Simulation summary

Calculations on Cs₃U₂O₆(PO₄) (C2/c) with r²SCAN yield a number of electrons in occupied 3p states per P atom of 1.0, a mean energy of the filled phosphorus 3p states measured from the valence band edge of -5.03 eV, a number of electrons in occupied 2p states per O atom of 4.7 and a mean energy of the filled oxygen 2p states measured from the valence band edge of -2.22 eV.

Calculations on WMo₂Cr (P4/mmm) with r²SCAN yield a Re(ε) at 633 nm of 4.2 and an imaginary relative permittivity (2nk) at 633 nm of 31.

Calculations on Ta₅N₆ (P6₃/mcm) with r²SCAN yield a density of states at the Fermi level of 0.35 per eV per atom.

With r2SCAN+rVV10, we obtain for C4H8Br2CdN8 (P21/c) an electron effective mass at 13° from the a axis of 0.61 mₑ, a me* (13° from c*) of 0.86 mₑ and a conduction-band effective mass along b of 0.88 mₑ.

Calculations on Sr₃Rh₂Sn₇ (Cmmm) with r²SCAN yield an imaginary part of the interband dielectric function at 3 eV of 13 and an imaginary part of the interband dielectric function at 5 eV of 6.4.

Calculations on Co3O2(BO3) (Pbam) with r2SCAN+U yield a total magnetic moment per atom of 0.33 Bohr magnetons per atom.

With r²SCAN, we obtain for La₄YIn (P2₁/m) a first-neighbor distance r(La–La) of 3.31 Å and an Y–In nearest-neighbor distance of 3.38 Å.

With r²SCAN, we obtain for VNiRuGa (F4̄3m) a reflectivity at 450 nm of 56 %, a reflectivity at 550 nm of 52 %, a reflectivity at 633 nm of 52 % and a reflectivity at 650 nm of 52 %.

Calculations on LaRh₂SbAs (P4/nmm) with r²SCAN yield an average net Bader charge per La atom of 1.60 e, an average net Bader charge per Rh atom of -0.62 e, an average net Bader charge per Sb atom of -0.04 e and an average net Bader charge per As atom of -0.31 e.

Calculations on LiGdSe2 (I41/amd) with HSE06 yield a theoretical direct gap Eg^dir of 2.43 eV.

With r2SCAN+SOC, we obtain for BaTa₂O₆ (Pmma) a VB spin splitting of 0.00 meV, a valence-band spin-splitting constant of 0.00 eV Å, a spin splitting of the conduction band of 0.00 meV and a spin-splitting coefficient αCB of 0.00 eV Å.

With GW (G₀W₀@r2SCAN), we obtain for Mg3WO6 (P21/c) a theoretical energy band gap of 5.35 eV.

Calculations on Zr₂TiNi₄As₄ (Pm) with r²SCAN yield a number of electrons in occupied 4d states per Zr atom of 3.2, a barycentre of the filled part of the Zr 4d band referenced to the Fermi energy of -3.06 eV, a number of electrons in occupied 3d states per Ti atom of 3.0, a barycentre of the filled part of the Ti 3d band referenced to the Fermi energy of -2.33 eV, a number of electrons in occupied 3d states per Ni atom of 8.9 and a barycentre of the filled part of the Ni 3d band referenced to the Fermi energy of -2.30 eV.

Calculations on Mg₈AgIn₂ (P4/mmm) with r²SCAN yield a resistivity × MFP, worst axis of 14.7 ×10⁻¹⁶ Ω m².

Calculations on La₃CO₂ (Immm) with r²SCAN (remark: metallic, and in good metals electrons carry most of the heat) yield a bulk modulus divided by modulus of rigidity of 1.85, a longitudinal wave velocity of 5.39 km s⁻¹, a vt of 3.02 km s⁻¹, a mean sound velocity vm of 3.36 km s⁻¹, a θD of 379 K and a minimum phonon thermal conductivity of 0.91 W/mK.

Calculations on NaBa5Pd2 (Immm) with r²SCAN yield a saturation magnetization of 0.015 T and a degree of spin polarisation at the Fermi energy of 6 %.